In3Se2S2(201) surface [No. 12], terminated by half a layer of In over Se
functional: r2SCAN+rVV10
work function Φ: 4.45 eV

La3NiPd [C2/m], (001) surface, ending in Ni over La
functional: r²SCAN
work function Φ: 2.64 eV

Ti2Pt2AlSb (titanium platinum aluminum antimonide) [No. 122], (101) surface, terminated by half a layer of Pt over TiSb
functional: r²SCAN
work function Φ: 4.17 eV

pyrite-type PtSb2 [Pa-3], (110) surface, ending in Sb over PtSb
functional: r²SCAN
work function Φ: 4.60 eV